DFT results

We ran RPBE on r²SCAN geometries on dissolved Fe in MoSi2 in I4/mmm (rich limits set by the pure elements or spontaneous vacancies, ignoring other compounds) (remark: the same calculation in r2SCAN missed its lab check; may not be converged with the cell's size; this route is in doubt) and found that its Mo-rich equilibrium activation enthalpy of diffusion via V_Mo, with its most stable site as the zero of energy is 9.42 eV and its equilibrium Ea for Mo-vacancy-assisted diffusion from the ground-state site, Si-rich is 7.85 eV.